Computed values

| Crystal | Space group | Case | Method | Remark | Result |
|---|---|---|---|---|---|
| Y<sub>11</sub>Ag<sub>4</sub>In<sub>9</sub> | Cmmm | - | Meep, on r2SCAN | - | wire-grid polarizer extinction ratio at 365 nm 25.4 dB; transmittance of the wire-grid polariser at a wavelength of 365 nm 66 % |
| rock-salt ScS | Fm-3m | - | Meep, on r2SCAN | - | wire-grid polarizer extinction ratio at 365 nm 1.8 dB; transmittance of the wire-grid polariser at a wavelength of 365 nm 86 % |
| Sc<sub>3</sub>TaN<sub>4</sub> | P2/c | - | Meep, on r2SCAN | - | wire-grid polarizer extinction ratio at 365 nm 6.7 dB; transmittance of the wire-grid polariser at a wavelength of 365 nm 77 % |
| Hf<sub>3</sub>Ti<sub>2</sub>Al<sub>3</sub> | P6<sub>3</sub>/mcm | - | Meep, on r2SCAN | - | wire-grid polarizer extinction ratio at 365 nm 24.0 dB; transmittance of the wire-grid polariser at a wavelength of 365 nm 65 % |
| LiSrSb2 | Pnma | - | Meep, on r2SCAN+rVV10 | - | wire-grid polarizer extinction ratio at 365 nm 25.8 dB; transmittance of the wire-grid polariser at a wavelength of 365 nm 66 % |
| ScNi<sub>2</sub>Al | Fm-3m | - | Meep, on r2SCAN | - | wire-grid polarizer extinction ratio at 365 nm 23.1 dB; transmittance of the wire-grid polariser at a wavelength of 365 nm 65 % |
| Sr<sub>2</sub>Mn<sub>2</sub>O<sub>5</sub> | Pbam | - | Meep, on r2SCAN+U with the gap of HSE06 | - | wire-grid polarizer extinction ratio at 365 nm 4.1 dB; transmittance of the wire-grid polariser at a wavelength of 365 nm 89 % |
| TiNb<sub>2</sub>C<sub>3</sub> | P-3m1 | - | Meep, on r2SCAN | - | wire-grid polarizer extinction ratio at 365 nm 55.0 dB; transmittance of the wire-grid polariser at a wavelength of 365 nm 59 % |
| MnSc<sub>2</sub>O<sub>4</sub> | Fd-3m | - | Meep, on r2SCAN+U with the gap of HSE06 | - | wire-grid polarizer extinction ratio at 365 nm 0.0 dB; transmittance of the wire-grid polariser at a wavelength of 365 nm 96 % |
| V2Ga5 | P4/mbm | gap: HSE06, wavelength: 365, period: 100, width: 30, height: 150 | Meep, on r2SCAN | - | wire-grid polarizer extinction ratio at 365 nm 39.7 dB; transmittance of the wire-grid polariser at a wavelength of 365 nm 64 % |
| Ti<sub>4</sub>SnSe<sub>8</sub> | R-3m | gap: HSE06, wavelength: 365, period: 100, width: 30, height: 150 | an index that was given by hand | with an index that was given by hand | wire-grid polarizer extinction ratio at 365 nm 21.8 dB; transmittance of the wire-grid polariser at a wavelength of 365 nm 65 %; thin-film refractive index (n) at λ = 365 nm 2.12; extinction coefficient k of the film at 365 nm 2.12 |
| G-phase Ta<sub>6</sub>Fe<sub>16</sub>Si<sub>7</sub> | - | - | Meep, on r2SCAN | - | wire-grid polarizer extinction ratio at 365 nm 31.4 dB; transmittance of the wire-grid polariser at a wavelength of 365 nm 66 % |